compound, symmetry, method, mass density [g/cc], energy relative to the most stable decomposition products [meV per atom], cohesive energy of the solid [eV atom⁻¹]
Rb2Y2B2TeO10, P21/c, r2SCAN meta-GGA, 4.89, 16, 5.71